First-principles data

Within DFT-PBEsol, antimony incorporated on the carbon sublattice in AcCN₂F [P2₁/m] (1/6 substitution) is found to have a net spin moment of the cell of 1 μB and a largest spin moment on one atom of 0.283 μB.

The (100) surface plane of alpha-yttrium fluorosulfide [P4/nmm] (thickness t = 9.3 Å) was studied in SG4 (remark: doubtful: it includes the strain energy of another functional's geometry), where its surface energy equals 0.80 J/m2.

A 2D form of VSe₂ (vanadium diselenide) [P-6m2] (3 monolayers) was studied in rVV10, where its density of states within about 0.2 eV of the Fermi level equals 0.299 states/eV per atom, its spin polarisation near the Fermi level equals -63.57 % and its largest spin moment on one atom equals 0.961 μB.

Within DFT-r2SCAN, a neutral Co vacancy in LuCoH3 [Cmcm] (30-atom cell, from the pure elements) is found to have a defect formation energy of 0.68 eV.

Within optB88-vdW, Mg₂Hf₂Pt₄Sb₃As [C2] (remark: doubtful: it includes the strain energy of another functional's geometry) is found to have an energy of formation of -0.76 eV/atom.

LaNiBi [P6₃/mmc] was studied in DFT-PBEsol, where its density of states within about 0.4 eV of the Fermi level equals 0.553 states/eV per atom.

Hf2Co12P7 [P-6] was studied in DFT-r2SCAN, where its lattice constant a equals 8.828 Å and its lattice constant c equals 3.526 Å.

SrLa₂P [R3m] was studied in DFT-r2SCAN, where its lattice constant a equals 4.175 Å, its lattice constant c equals 32.03 Å, its density equals 4.084 g/cm³, its mean distance to the nearest neighbour equals 3.225 Å and its shortest distance between two atoms equals 2.904 Å.

Within DFT-r2SCAN, the (001) surface plane of SrMgSn [Pnma] (thickness t = 4.4 Å) is found to have an electron affinity of 1.89 eV.

CdZn₄Se₃Te₂ [Imm2] was studied in Stillinger-Weber (force field), where its bulk modulus equals 66 GPa.

Within DFT-HSE06, calcium incorporated on the strontium sublattice (4-fold site) in SrHfO₃ (strontium hafnate) [Cmcm] (1/8 substitution) is found to have a lattice constant a of 8.113 Å, a lattice constant b of 8.185 Å, a lattice constant c of 8.174 Å, a mean distance from the doped site to its 4 nearest neighbours of 2.406 Å and a change in volume per atom of -0.800 %.

Within PET-OMat-S (machine-learned potential), TiVAl₂ [I4/mmm] is found to have a volume of 15.2 Å³/atom.